DFT results

Task: estimate the PBEsol+DMFT result for trigonal ZrMoSnSe6 in P3m1.
Answer: largest local d moment surviving at long times in the paramagnet 0.605 μB, largest instantaneous d-electron local moment 1.994 μB and quasi-particle mass in units of the bare band mass 1.464

Task: estimate the PET-OMat-S (machine-learned potential) result for cubic PdAl2 in Fm-3m.
Answer: compression modulus 108 GPa

Q: What does MACE-MPA-0 (machine-learned potential) give for rhombohedral Pd3O8 in R-3?
A: The lowest zone-center optical phonon frequency (negative if imaginary) is 112.6 cm-1.

Q: What does r2SCAN+rVV10 give for monoclinic AuPSe2 in Pm (fixed AuPS2 cell)?
A: The calculated band gap is 0.00 eV.

Task: estimate the rVV10 result for triclinic C16H48Ge4Ga2P2 in P-1.
Answer: V/N 9.9 Å3/atom

Task: estimate the SCAN0 result for tetragonal LaLuAl2O6 in P4/mmm.
Answer: calculated band gap 5.75 eV

Task: estimate the hybrid DFT (HSE06) result for tetragonal Co2ZrSi2 in I4/mmm (-2% axial strain in the [100] direction).
Answer: calculated band gap 0.00 eV

Q: What does DFT (r2SCAN) give for Eu2BiSb2 in Immm?
A: The density of states within about 0.2 eV of the Fermi energy is 1.346 states/eV per atom, the near-EF spin polarization is 77.58 % and the maximum spin magnetic moment on a single atom is 6.472 μB.